NbZr3HfS10 (P3m1, No. 156), Se replacing S (Se_S) (site 7 of 10), 1/30 substitution by LDA → density of states within about 0.4 eV of the Fermi energy 0.228 states/eV per atom
AgAu2Y3Cd3 (P-62m, No. 189) by rMS-RPBEl → density of states within about 0.4 eV of the Fermi energy 0.647 states/eV per atom
Sn4AuPt2 (R-3m, No. 166), In replacing Sn (In_Sn) (6-fold site), 1/16 substitution by r2SCAN → density of states within about 0.4 eV of the Fermi energy 0.324 states/eV per atom
zeta′-SnAu5, Fe replacing Au (Fe_Au) (next to 9 Au and 3 Sn), 1/20 substitution by PBEsol → density of states within about 0.4 eV of the Fermi energy 0.391 states/eV per atom, near-EF spin polarization -31.39 %, cell spin magnetic moment 3.303 Bohr magnetons, largest on-site spin moment 2.995 Bohr magnetons
Al3Rh (P42/mnm, No. 136), neutral Rh vacancy defect (Vac_Rh), 32-site supercell by HSE06 → density of states within about 0.4 eV of the Fermi energy 0.181 states/eV per atom
Cu9Pd2Rh (P4/mmm, No. 123), neutral Cu vacancy defect (Vac_Cu) (site 3 of 4), 48-site supercell by vdW-DF2 → density of states within about 0.4 eV of the Fermi energy 0.555 states/eV per atom
Pd2FeO6, neutral Fe vacancy defect (Vac_Fe) in a sheet, 36-site supercell by r²SCAN+rVV10 → density of states within about 0.4 eV of the Fermi energy 0.279 states/eV per atom, near-EF spin polarization -90.04 %, cell spin magnetic moment 10 Bohr magnetons, largest on-site spin moment 2.259 Bohr magnetons
Mo2Ta5 (R-3m, No. 166), Zr replacing Ta (Zr_Ta) (next to 4 Mo and 10 Ta), 20% Zr doping by HSE06 → density of states within about 0.4 eV of the Fermi energy 0.729 states/eV per atom
CuAg3 (P4/mmm, No. 123), neutral Ag vacancy defect (Vac_Ag) (site 1 of 4), 32-site supercell by PBEsol → density of states within about 0.4 eV of the Fermi energy 0.304 states/eV per atom
ZrRuCo2B (P4/mmm) by PBEsol → density of states within about 0.4 eV of the Fermi energy 0.509 states/eV per atom, near-EF spin polarization -26.14 %, largest on-site spin moment 0.501 Bohr magnetons
CaPd2Sn (P63/mmc), neutral Ca vacancy, 32-atom cell by r2SCAN → density of states within about 0.4 eV of the Fermi energy 0.472 states/eV per atom
body-centered cubic tantalum by LDA → density of states within about 0.4 eV of the Fermi energy 1.317 states/eV per atom
Ti3Se4 (P63/m, No. 176), Zr replacing Ti (Zr_Ti), 1/12 substitution by r²SCAN+SOC (remark: doubtful: the average over energy may be far from the value at the Fermi level itself, and can even change the other way) → density of states within about 0.4 eV of the Fermi energy 0.591 states/eV per atom
Al12NiRu (Amm2, No. 38), neutral Ni interstitial (Ni_i), 28-site supercell by LAK → density of states within about 0.4 eV of the Fermi energy 0.360 states/eV per atom
Sc5CO5 (C2/m, No. 12), neutral Sc interstitial (Sc_i), 33-site supercell by r²SCAN+D3(BJ) → density of states within about 0.4 eV of the Fermi energy 0.238 states/eV per atom
RhGe4 (P3121, No. 152) by BEEF-vdW → density of states within about 0.4 eV of the Fermi energy 0.275 states/eV per atom